Calculated properties

According to r2SCAN, HfZrCSi (Pmc21, #26) (remark: doubtful: the cell and its end members may not have kept one structure) has a mixing energy relative to Zr2CSi and Hf2CSi in the Pmc21 structure of -0.461 meV atom⁻¹.